Formula, Symmetry, Case, Functional, Remark, Result
InGaZnO4, P2/m, "gallium vacancy adjacent to tungsten substituting for indium, Ga and Zn ordered in rows, charge +1, spin 1/2, on the In site with 6 O at a mean 2.19 Å, about C1 symmetry, nucleus: Zn with 4 O at 1.94 to 2.00 Å, 1.97 Å from the atom with the most spin", r2SCAN on HSE06 geometries, not fully relaxed, zinc-67 nuclear quadrupole coupling constant (NQCC) -10.2 MHz; local spin population from Voronoi analysis 0.019 electrons
wurtzite ZnO, P63mc, "C on O's site, charge +1, spin 3/2, about C3v symmetry, nucleus: Zn with 4 O at 1.96 to 1.99 Å, 3.81 Å from the atom with the most spin, mean of 6 alike", r2SCAN on HSE06 geometries, "this charge is never the stable one; the sign means little, as η is near 1", zinc-67 nuclear quadrupole coupling constant (NQCC) 3.84 MHz
diamond cubic Si, Fd-3m, "Zn on Si's site next to interstitial F, charge +1, spin 1, about Cs symmetry, nucleus: Zn with 1 F at 2.09 Å and 3 Si at 2.42 to 2.44 Å, part of the defect, 2.44 Å from the atom with the most spin", PBEsol on HSE06 geometries, the ground state is unsure; not fully relaxed; sensitive to the k-mesh, zinc-67 nuclear quadrupole coupling constant (NQCC) 31.8 MHz; local spin population from Voronoi analysis 0.155 electrons